Computed values

crystal  symmetry  system  method  remark  result
NbSn2S6  P-31m  -  HLE17  -  density of states within about 0.2 eV of the Fermi level 0.283 states/eV per atom
Sb3Sn  Pmm2, orthorhombic  -  WC  doubtful: it includes the strain energy of another functional's geometry  energy relative to the R-3m structure 14.66 meV/atom
C16H16N2S4  P-1  -  HISS  -  computed band gap 3.30 eV
Heusler Co2MnSi  Fm-3m, cubic  -  PBEsol  -  density of states within about 0.2 eV of the Fermi level 0.302 states/eV per atom; mean Fermi velocity 5.132 10⁵ m/s; spin polarisation near the Fermi level 97.57 %; shear modulus (Hill average) 120.2 GPa; Young's modulus (Hill average) 309.9 GPa; elastic constant C11 350.1 GPa
Al6CrMn8V  I4/mmm, tetragonal  -  PET-OMat-S (machine-learned potential)  -  elastic constant C44 104.5 GPa; Poisson's ratio (Hill average) 0.274; longitudinal speed of sound in a polycrystal 6.345 km/s; transverse speed of sound in a polycrystal 3.542 km/s; elastic Debye temperature 507.0 K
NW  P6_3mc, hexagonal  -  LDA  -  density of states within about 0.4 eV of the Fermi level 0.385 states/eV per atom
Se4TaTe2Ti2  P3m1, trigonal  +1% biaxial strain in the (0001) plane  LDA  doubtful: the average over energy may be far from the value at the Fermi level itself, and can even change the other way  density of states within about 0.2 eV of the Fermi level 0.887 states/eV per atom
EuS4Ta  C2/c, monoclinic  -  SevenNet-0 (machine-learned potential)  -  formation energy -1.21 eV/atom
OSSc2Zr6  Fm-3m, cubic  -  PBEsol  -  density of states within about 0.2 eV of the Fermi level 0.718 states/eV per atom
AlCuNi  Imma, orthorhombic  at 3 GPa  HSE06  -  computed band gap 0.00 eV
antiperovskite InLa3N  Pm-3m, cubic  +4.5% biaxial strain in the (001) plane  AM05  -  density of states within about 0.2 eV of the Fermi level 0.545 states/eV per atom; energy relative to the unstrained cell 46.76 meV/atom; mean in-plane stress, positive in tension 5.683 GPa
CaCu4Mg2Sr  P4/mmm, tetragonal  -1% uniaxial strain along [100]  r2SCAN  -  density of states within about 0.4 eV of the Fermi level 0.413 states/eV per atom; energy relative to the unstrained cell 0.346 meV/atom; uniaxial stress, positive in tension -0.300 GPa
CO2  Pnma  at 3 GPa  r²SCAN-L  -  computed smallest direct gap 7.122 eV
BaH6Si  Fm-3m, cubic  -  MGGAC  -  mean electron effective mass 0.45 m_e
Cd4GeO8Si  P2/m, monoclinic  on the lattice of Cd4SnSiO8  r2SCAN  doubtful  hole mass (harmonic mean over directions) 4.944 m_e
Ruddlesden-Popper Ca3O7Ti2  -  +1.5% biaxial strain in the (001) plane  r2SCAN  -  longest distance from O to its first shell of neighbours 1.991 Å; strain normal to the (001) plane -1.427 %